First-principles data

OFR2 predicts that cubic Ti<sub>2</sub>NbPt in No. 225 has a formation energy per atom of -0.5 eV per atom.
r2SCAN gives rhombohedral CaCd<sub>2</sub>Zn<sub>2</sub>Te<sub>5</sub> in No. 160 (under uniaxial strain of +1.5% in the [0001] direction, other dimensions fixed) an elastic strain energy of 1.766 meV per atom and a longitudinal stress in uniaxial tension (+) or compression (−) of 1.099 GPa.
r2SCAN predicts that orthorhombic LiGeNO in No. 59 (remark: doubtful) has a m<sub>h</sub>* (harmonic average over directions) of 0.756 m0.
MACE-MPA-0 (machine-learned potential) predicts that tetragonal Ta<sub>4</sub>MoPd in No. 123 has a G<sub>VRH</sub> of 62.19 GPa, a Hill-averaged Young's modulus of 170.9 GPa, an elastic stiffness constant C<sub>11</sub> of 317.0 GPa, an elastic stiffness constant C<sub>12</sub> of 183.2 GPa, an elastic stiffness constant C<sub>13</sub> of 189.7 GPa and an elastic stiffness constant C<sub>33</sub> of 279.9 GPa.
r2SCAN predicts that trigonal MgCd<sub>2</sub>S<sub>3</sub> in No. 156 (-1% equibiaxial strain in (0001)) has a unit-cell parameter a of 4.078 Å, a length of lattice vector c of 20.20 Å, a ρ of 3.943 g/cm³, a mean nearest-neighbour distance of 2.494 Å, a d<sub>min</sub>(S–first shell) of 2.448 Å and a longest S bond length in the first coordination shell of 2.545 Å.
r2SCAN predicts that tetragonal Mg<sub>4</sub>PdCu in No. 97 has a ρ of 4.046 g/cm³, a mean nearest-neighbour distance of 2.712 Å, a unit-cell parameter a of 6.379 Å, a length of lattice vector c of 5.389 Å and an average Pd-site bond length (10 nearest neighbors) of 2.715 Å.
PET-MAD-S 1.6 (machine-learned potential) predicts that ThCr2Si2-type LaNi<sub>2</sub>As<sub>2</sub> has a V/N of 17 Å³/atom.
PET-OMat-S (machine-learned potential) predicts that GeS2 in I-42d (-1.5% biaxial strain in the (001) plane) has an elastic strain energy of 0.613 meV per atom and a mean in-plane normal stress in the tension-positive convention of -0.255 GPa.